CsKSe (P4/nmm) by PBE0 => atomic volume 40 A^3/atom
LaMnNP (P4/nmm), Hf_{La}, substitution level 1/8 by PBEsol+DMFT => largest persistent d-electron local moment in the paramagnet 1.131 Bohr magnetons, highest instantaneous on-site magnetic moment of the d electrons 2.143 Bohr magnetons